DFT results

Task: estimate the rev-vdW-DF2 result for a parallel bilayer of BN midway between Ab Bc and Ab Ca stacking (at -2% biaxial strain, sites lettered from the bottom, anions in capitals) (remark: not checked against measurements; sensitive to the choice of valence shells).
Answer: energy relative to Ab Bc stacking 3.83 meV per unit cell and interlayer gap Δz between the interfacial atomic planes 3.316 Å